Computed values

PET-MAD-S 1.6 (machine-learned potential) predicts that neutral Sn on the Mg site (Sn_Mg) in SnLaMg [P6₃/mmc, No. 194] (36-atom host supercell, chemical potentials taken from the elemental phases) has a formation energy of -0.09 eV.
PET-OMat-S (machine-learned potential) gives a neutral vacant Ba site (Va_Ba) in BaSe₃ (barium triselenide) [Pc, No. 7] (Se-rich limit, 32-atom supercell) a formation energy of 1.28 eV.
DFT (LDA) predicts that a neutral vacant O site (Va_O) (site 2 of 3) in ZrY₂MgO₆ [P2₁/c, No. 14] (40-atom host supercell, chemical potentials taken from the elemental phases) (remark: doubtful: it includes the strain energy of another functional's geometry) has a formation energy of 6.98 eV.
DFT-PBEsol predicts that a neutral Si vacancy (next to 2 Ge, 1 Si and 1 Sn) in Sn5Ge3Si4 [P1] (24-atom cell, from the pure elements) (remark: doubtful) has a formation energy of 0.97 eV.
r2SCAN+rVV10 gives a neutral vacant Sn site (Va_Sn) (site 2 of 3) in Sn₄Ni₃PdSr₂ [P4̄m2, No. 115] (30-atom host supercell, chemical potentials taken from the elemental phases) (remark: doubtful: it includes the strain energy of another functional's geometry) a formation energy of 2.41 eV.
DFT-r2SCAN gives a neutral vacant N site (Va_N) (next to 2 Al and 4 Sc) in Al₂Sc₃YN₆ [C2/m, No. 12] (36-atom host supercell, chemical potentials taken from the elemental phases) a formation energy of 3.88 eV.
DFT (LDA) predicts that a neutral Al vacancy (site 1 of 4) in Al [P31m] (54-atom cell, from the pure elements) (remark: doubtful: it includes the strain energy of another functional's geometry) has a formation energy of 0.63 eV.
MACE-MPA-0 (machine-learned potential) gives a neutral vacant Ge site (Va_Ge) (next to 1 Ir and 5 Pt) in Pt₃IrGe₄ [Pm, No. 6] (32-atom host supercell, chemical potentials taken from the elemental phases) a formation energy of 1.63 eV.
BEEF-vdW predicts that neutral Ag on the Ti site (Ag_Ti) (site 1 of 2) in AgTi₃S₆ [P3̄1c, No. 163] (40-atom host supercell, chemical potentials taken from the elemental phases) (remark: doubtful: it includes the strain energy of another functional's geometry) has a formation energy of 5.37 eV.
vdW-DF2 predicts that a neutral vacant Ga site (Va_Ga) (site 7 of 7) in Ga₇P₄As₂Sb [Cm, No. 8] (42-atom host supercell, chemical potentials taken from the elemental phases) (remark: doubtful: it includes the strain energy of another functional's geometry) has a formation energy of 3.07 eV.
vdW-DF2 predicts that a neutral vacant Nb site (Va_Nb) in Ba₃MnNb₂O₉ (barium manganese niobate) [P3̄m1, No. 164] (30-atom host supercell, chemical potentials taken from the elemental phases) (remark: doubtful: it includes the strain energy of another functional's geometry) has a formation energy of 6.54 eV.
DFT-HSE06 gives a neutral vacant Al site (Va_Al) (next to 3 As and 1 P) in ordered AlP₀.₅As₀.₅ [Pca2₁, No. 29] (32-atom host supercell, chemical potentials taken from the elemental phases) a formation energy of 3.78 eV.
HSE06+D3(BJ) predicts that neutral Te on the In site (Te_In) in Bi₂InTe₄ [R3̄m, No. 166] (28-atom host supercell, chemical potentials taken from the elemental phases) (remark: doubtful: it includes the strain energy of another functional's geometry) has a formation energy of 1.38 eV.
DFT-r2SCAN predicts that a neutral As vacancy (site 1 of 5) in Ga4B2As5Sb [P3m1] (36-atom cell, from the pure elements) has a formation energy of 3.82 eV.
MACE-MPA-0 (machine-learned potential) gives neutral Br on the Cl site (Br_Cl) in HfRb₂ClBr₅ [I4mm, No. 107] (36-atom host supercell, chemical potentials taken from the elemental phases) a formation energy of 0.46 eV.
DFT-PBEsol gives a neutral vacant Pt site (Va_Pt) (site 1 of 4) in ZnPt₇Ca₂P₃ [I4̄m2, No. 119] (26-atom host supercell, chemical potentials taken from the elemental phases) a formation energy of 1.59 eV.